{"compound": "γ′-TaCo₃", "method": "DFT (r2SCAN)", "magnetic moment [μB per atom]": 0.46}
{"compound": "Ba₃Mo₂O₈", "space_group": "C2/c, #15", "method": "DFT (r2SCAN)", "magnetic moment [μB per atom]": 0.00}
{"compound": "Li₂Mg₃Si₂", "space_group": "R3m, #160", "method": "LAK", "magnetic moment [μB per atom]": 0.00}
{"compound": "Ni₂SbTe", "space_group": "P6̄m2, #187", "method": "DFT (r2SCAN)", "magnetic moment [μB per atom]": 0.00}
{"compound": "Sc₃ZnN", "space_group": "Imma, #74", "method": "DFT (r2SCAN)", "magnetic moment [μB per atom]": 0.00}
{"compound": "Na₂MgH₄", "space_group": "I4/mmm, #139", "method": "r2SCAN+rVV10", "magnetic moment [μB per atom]": 0.00}
{"compound": "Ba2MgC6O6N6", "space_group": "R-3", "method": "DFT (r2SCAN)", "magnetic moment [μB per atom]": 0.00}
{"compound": "Ca2BiMnO6", "space_group": "P-1", "method": "hybrid DFT (HSE06)", "magnetic moment [μB per atom]": 0.00}